ordered PbS0.75Se0.25 in P21/m by DFT (PBEsol) → bulk elastic modulus 58 GPa
InAl5As6 in C2 by DFT (PBEsol) → bulk elastic modulus 69 GPa
FeNiB in Pnma by PET-OMat-S (machine-learned potential) → bulk elastic modulus 221 GPa
Rh6NiAl5 in Cmmm by SevenNet-l3i5 (machine-learned potential) → bulk elastic modulus 204 GPa